crystal & symmetry & functional & formation energy from the elements [eV/atom] \\
\hline
Zn2CdS2Se & C222 & PET-OMat-S+D3(BJ) (machine-learned potential) & -0.6 \\
ordered Ta0.25Nb0.75S2 & R3m & r2SCAN+D3(BJ) & -1.3 \\